| Formula | Symmetry | Functional | Remark | Energy relative to the I-42d structure [meV/atom] |
|---|---|---|---|---|
| SiSe2 | #194 | DFT-LDA | doubtful: it includes the strain energy of another functional's geometry | 381.9 |
| CuInTe2 | Pmn21 | mBEEF | doubtful: the cell isn't fully relaxed | 51.48 |